Computed values

- bixbyite In2O3 (space group Ia-3), Cd on In's site, charge 0, spin 1/2, on the In site with 6 O at a mean 2.19 Å, about C2 symmetry, nucleus: In with 6 O at 2.13 to 2.23 Å, 2.22 Å from the atom with the most spin, mean of 2 alike: HSE06 (remark: the isotropic part lacks core polarization) isotropic ¹¹⁵In hyperfine coupling a -64.6 MHz, axial ¹¹⁵In hyperfine coupling b (A∥ = a + 2b) 0.61 MHz
- bare bixbyite Y2O3(111), surface O atom (bonded to H and 3 Y; 0.2 Å above the adsorbate-free surface's top heavy atom) beside reacted MeOH (split into CH3O (on Y) and H (on O)), coverage 0.52 per nm²: r2SCAN on r2SCAN+rVV10 geometries (remark: other products may be lower) Bader charge of O (ground state) -1.42 e, Bader charge of O (with the core hole, counting its charge) -0.86 e
- cubic BaF2 (space group No. 225), CaF2-type, under uniaxial tensile stress along [111]: r²SCAN transverse strain (along [1-10], at 15% tensile strain) -3.3 %, transverse strain (along [1-10], at 17.5% tensile strain) -3.6 %, transverse strain (along [1-10], at 20% tensile strain) -3.8 %
- Ru(CH2CHCHCH2)(PhEt) adsorbed on Ru(0001) precovered with 0.6 PhEt per nm², 1.59 nm² cell, PhEt: ethylbenzene: optB88-vdW//rev-vdW-DF2 (remark: the same calculation in rev-vdW-DF2 missed its lab check on clean surfaces; a bond is so stretched that an adsorbate may be little more than its pieces) adsorption energy (negative if bound) -3.10 eV, change in adsorption energy from the clean surface (positive if weaker) 0.31 eV